Within r²SCAN, Ni5GeP (P4/mmm) is found to have a formation enthalpy of -0.39 eV per atom. Ba2IrPtGe (P4/nmm) was studied in r²SCAN, where its formation enthalpy equals -0.73 eV per atom. CaMnAl9 (P63/mmc) was studied in r²SCAN, where its formation enthalpy equals -0.13 eV per atom. CsPaBr6 (R-3m) was studied in r2SCAN+rVV10, where its formation enthalpy equals -1.73 eV per atom. Within r²SCAN, Pt9CuAl2 (P4/mmm) is found to have a formation enthalpy of -0.51 eV per atom. RbGd2CuSe4 (Cmcm) was studied in r2SCAN+rVV10, where its formation enthalpy equals -1.74 eV per atom. Zr10Al3Sb3 (P-62m) was studied in r²SCAN, where its formation enthalpy equals -0.65 eV per atom. La3Ag3Al (C2/m) was studied in r²SCAN, where its formation enthalpy equals -0.29 eV per atom. WNi9Zn2 (P4/mmm) was studied in r²SCAN, where its formation enthalpy equals -0.12 eV per atom. Tl3Ba2NpS6 (C2/m) was studied in r2SCAN+rVV10, where its formation enthalpy equals -1.44 eV per atom. C2H4O2 (Pna2_1) was studied in r2SCAN+rVV10, where its formation enthalpy equals -0.69 eV per atom. Within r²SCAN, V3Co4Ga (P4/mmm) is found to have a formation enthalpy of -0.21 eV per atom.